DFT results

| Crystal | System | Functional | Remark | Result |
|---|---|---|---|---|
| As2Se3 (amorphous) | reaction Se-Se + H2O → Se-OH + H-Se of one molecule with one Se-Se bond, one bond chosen as typical (2.37 Å), attacked Se coordinated by 1 Se and 1 As, leaving Se by 1 Se and 1 As, angle to the bond 101° | r²SCAN+rVV10 | a learned potential made the glass | computed band gap at Γ of the host cell before the molecule is added 1.40 eV; computed supercell band gap at Γ with the unreacted molecule nearby 1.35 eV; computed supercell bandgap at the Γ point in the transition state 1.43 eV; computed Eg(Γ) of the product cell 1.42 eV |
| Zn2SiO4 (amorphous) | reaction Si-O + NH3 → Si-NH2 + H-O of one molecule with one Si-O bond, one site chosen for a low-lying TS, bond length 1.6 Å, attacked Si neighbors: 4 O, leaving O neighbors: 1 Si + 1 Zn, Si–O–Zn angle: 109° | PBE0-D3(BJ) on r²SCAN+rVV10 geometries | a learned potential made the glass | computed band gap at Γ of the host cell before the molecule is added 4.84 eV; computed supercell band gap at Γ with the unreacted molecule nearby 4.86 eV; computed Eg(Γ) of the product cell 4.95 eV |
| GeSe (amorphous) | reaction Ge-Ge + NH3 → Ge-NH2 + H-Ge of one molecule with one Ge-Ge bond, at one 2.5 Å bond picked for a low transition state, with the attacked Ge bonded to 4 Ge, and the leaving Ge to 3 Se and 1 Ge at angles of 92°, 93° and 148° to the bond | PBE0-D3(BJ) on r²SCAN+rVV10 geometries | a learned potential made the glass | computed band gap at Γ of the host cell before the molecule is added 1.97 eV; computed supercell band gap at Γ with the unreacted molecule nearby 1.92 eV; computed Eg(Γ) of the product cell 2.05 eV |
| amorphous GeSe2 | reaction Ge-Se + H2O → Ge-OH + H-Se of one molecule with one Ge-Se bond, at one 2.4 Å bond picked as typical, with the attacked Ge bonded to 4 Se, and the leaving Se to 2 Ge at an angle of 101° to the bond | PBE0-D3(BJ) on r²SCAN+rVV10 geometries | a learned potential made the glass | computed band gap at Γ of the host cell before the molecule is added 2.25 eV; computed supercell band gap at Γ with the unreacted molecule nearby 2.28 eV; computed Eg(Γ) of the product cell 2.18 eV |
| WO3 (amorphous) | reaction W-O + HCl → W-Cl + H-O of one molecule with one W-O bond, at one 1.7 Å bond picked for a low transition state, with the attacked W bonded to 5 O, and the leaving O to 1 W | PBE0-D3(BJ) on r²SCAN+rVV10 geometries | a learned potential made the glass; its cells are open ones, with large voids; the attacked bond doesn't fully break | computed supercell bandgap at the Γ point in the transition state 4.33 eV; computed Eg(Γ) of the product cell 4.26 eV |
| Hf2Si2O5N2 (amorphous) | reaction Hf-O + H2 → Hf-H + H-O of one molecule with one Hf-O bond, at one 1.96 Å bond picked for a low transition state, with the attacked Hf bonded to 4 O and 2 N, and the leaving O to 1 Si and 1 Hf at an angle of 131° to the bond | PBE0-D3(BJ) on r²SCAN+rVV10 geometries | a learned potential made the glass | computed band gap at Γ of the host cell before the molecule is added 4.96 eV; computed supercell band gap at Γ with the unreacted molecule nearby 5.04 eV |
| InGaZnO4 (amorphous) | reaction In-O + H2S → In-SH + H-O of one molecule with one In-O bond, at one representative 2.19 Å In–O bond, attacked In coordinated by 6 O, leaving O by 4 In at 108°, 112° and 139° to that bond | PBE0-D3(BJ) on r²SCAN+rVV10 geometries | a learned potential made the glass | computed band gap at Γ of the host cell before the molecule is added 3.42 eV; computed supercell band gap at Γ with the unreacted molecule nearby 2.95 eV |
| a-SiBCN containing 8 at.% H (Si28B24N54C8H10 cell) | reaction B-C + HBr → B-Br + H-C of one molecule with one B-C bond, attack on B (linked to 2 N, 1 C) with C leaving (linked to 2 B, 2 Si, at 99°/111°/118° to the breaking bond), for one representative linkage of 1.55 Å | r²SCAN+rVV10 | the glass is a bond-switching model; this glass's gap and easiest reactions may be those of defects; the molecule splits at another bond first | computed Eg(Γ) of the product cell 2.84 eV |